Calculated properties

- amorphous HfSiO₄ with one added Rh atom, q = +1, mean over supercells: r²SCAN+rVV10 on r²SCAN geometries (remark: not checked against measurements; a learned potential made the glass) diffusion barrier for 10 Å of travel starting at the global-minimum site 1.17 eV
- amorphous Ta₂O₅ with one added In atom, q = +3, mean over supercells: DD-PBE0 on r²SCAN geometries (remark: not checked against measurements; a learned potential made the glass) diffusion barrier for 10 Å of travel starting at the global-minimum site 2.11 eV
- an extra Sb atom in amorphous Si3N4, charge 0, mean over cells: r2SCAN (remark: not checked against measurements; a learned potential made the glass; a saddle is unconfirmed; the guest binds to a flaw of the glass in some cells; a lower path may be missing) diffusion barrier for 10 Å of travel starting at the global-minimum site 5.55 eV
- an extra Sc atom in amorphous Si3N4, charge +1, mean over cells: HSE06 on r²SCAN geometries (remark: not checked against measurements; a learned potential made the glass; the guest binds to a flaw of the glass in some cells; a lower path may be missing) diffusion barrier for 10 Å of travel starting at the global-minimum site 4.71 eV
- amorphous SrTiO₃ with one added Li atom, q = +1, mean over supercells: DD-PBE0 on r²SCAN geometries (remark: not checked against measurements; a learned potential made the glass) diffusion barrier for 10 Å of travel starting at the global-minimum site 1.43 eV
- interstitial Cs impurity in hydrogenated silicon carbonitride dielectric (amorphous SiCN:H, [H] = 39 at.%), q = +1, mean over supercells: DD-PBE0 on r²SCAN geometries (remark: not checked against measurements; the glass is a bond-switching model) diffusion barrier for 10 Å of travel starting at the global-minimum site 1.02 eV
- isolated K atom dissolved interstitially in an amorphous Si-rich SiN:H dielectric (H atomic fraction 13%), q = +1, mean over supercells: DD-PBE0 on r²SCAN geometries (remark: not checked against measurements; the glass is a bond-switching model; a lower path may be missing) diffusion barrier for 10 Å of travel starting at the global-minimum site 5.72 eV
- one Mo atom incorporated in the a-SiC:H network with 42% H, q = 0, mean over supercells: r²SCAN+rVV10 on r²SCAN geometries (remark: not checked against measurements; the glass is a bond-switching model; a saddle is unconfirmed; a lower path may be missing) diffusion barrier for 10 Å of travel starting at the global-minimum site 3.85 eV
- amorphous MgSiO₃ with one added Mg atom, q = +2, mean over supercells: HSE06 on r²SCAN geometries (remark: not checked against measurements; a learned potential made the glass) diffusion barrier for 10 Å of travel starting at the global-minimum site 2.28 eV
- amorphous ZrSiO₄ with one added Li atom, q = +1, mean over supercells: HSE06 on r²SCAN geometries (remark: not checked against measurements; a learned potential made the glass) diffusion barrier for 10 Å of travel starting at the global-minimum site 1.03 eV
- amorphous SiO₂ with one added Mg atom, q = +2, mean over supercells: r²SCAN+rVV10 on r²SCAN geometries (remark: not checked against measurements; a learned potential made the glass) diffusion barrier for 10 Å of travel starting at the global-minimum site 1.30 eV
- amorphous As₂Se₃ with one added Ag atom, q = 0, mean over supercells: r²SCAN+rVV10 on r²SCAN geometries (remark: not checked against measurements; a learned potential made the glass; charge or spin leaves the guest in some cells; the guest binds to a flaw of the glass in some cells) diffusion barrier for 10 Å of travel starting at the global-minimum site 0.60 eV
- amorphous HfO₂ with one added Cu atom, q = 0, mean over supercells: r²SCAN+rVV10 on r²SCAN geometries (remark: not checked against measurements; a learned potential made the glass; charge or spin leaves the guest in some cells; a lower path may be missing; a saddle is unconfirmed; an electronic state is unsure) diffusion barrier for 10 Å of travel starting at the global-minimum site 1.93 eV
- interstitial Ga impurity in hydrogenated silicon carbonitride dielectric (amorphous SiCN:H, [H] = 21 at.%), q = 0, mean over supercells: DD-PBE0 on r²SCAN geometries (remark: not checked against measurements; the glass is a bond-switching model; charge or spin leaves the guest in some cells; the guest binds to a flaw of the glass in some cells) diffusion barrier for 10 Å of travel starting at the global-minimum site 3.55 eV
- an extra Ga atom in organosilicate glass (SiCOH) with two methyl groups to three Si, charge +1, mean over cells: HSE06 on r²SCAN geometries (remark: not checked against measurements; the glass is a bond-switching model) diffusion barrier for 10 Å of travel starting at the global-minimum site 0.71 eV
- amorphous Si₃N₄ with one added Li atom, q = +1, mean over supercells: PBEsol on r²SCAN geometries (remark: not checked against measurements; a learned potential made the glass; the guest binds to a flaw of the glass in some cells) diffusion barrier for 10 Å of travel starting at the global-minimum site 2.14 eV
- amorphous Sc₂O₃ with one added Li atom, q = +1, mean over supercells: PBEsol on r²SCAN geometries (remark: not checked against measurements; a learned potential made the glass) diffusion barrier for 10 Å of travel starting at the global-minimum site 1.18 eV
- interstitial Sr in organosilicate glass (SiCOH) with a CH3/Si ratio of 2/3, q = +2, mean over supercells: DD-PBE0 on r²SCAN geometries (remark: not checked against measurements; the glass is a bond-switching model) diffusion barrier for 10 Å of travel starting at the global-minimum site 1.55 eV
- interstitial Ru atom in amorphous SiOC with 9% C and no H, q = 0, mean over supercells: r²SCAN+rVV10 on r²SCAN geometries (remark: not checked against measurements; the glass is a bond-switching model; an electronic state is unsure; a saddle is unconfirmed) diffusion barrier for 10 Å of travel starting at the global-minimum site 3.00 eV
- a-C:H (36% H) containing one added Li atom, q = 0, mean over supercells: PBEsol on r²SCAN geometries (remark: not checked against measurements; the glass is a bond-switching model; charge or spin leaves the guest in some cells) diffusion barrier for 10 Å of travel starting at the global-minimum site 1.25 eV
- extra aluminum atom in sp² amorphous BN, q = +1, mean over supercells: r2SCAN (remark: not checked against measurements; the glass is a bond-switching model; an electronic state is unsure; may be too low, as a lower state was found; a lower path may be missing) diffusion barrier for 10 Å of travel starting at the global-minimum site 5.09 eV
- one Cu atom incorporated in the a-SiC:H network with 42% H, q = 0, mean over supercells: r²SCAN+rVV10 on r²SCAN geometries (remark: not checked against measurements; the glass is a bond-switching model) diffusion barrier for 10 Å of travel starting at the global-minimum site 1.83 eV
- interstitial Mo atom in amorphous SiOC with 9% C and no H, q = 0, mean over supercells: PBEsol on r²SCAN geometries (remark: not checked against measurements; the glass is a bond-switching model) diffusion barrier for 10 Å of travel starting at the global-minimum site 2.91 eV
- extra Li atom in OSG (SiCOH) in which one quarter of the bridges are CH₂, q = +1, mean over supercells: r2SCAN (remark: not checked against measurements; the glass is a bond-switching model) diffusion barrier for 10 Å of travel starting at the global-minimum site 0.67 eV